At the LAK on r²SCAN geometries level, SiGe (F-43m) with 6.25% of the Si atoms replaced by Sn (1.5×10²¹ cm⁻³) (ordered alloy, periodic array of neutral dopants, at the undoped r2SCAN lattice, no spin-orbit coupling) (remark: not checked against measurements) shows a number of mobile carriers per dopant in the bands of the host of 0.00.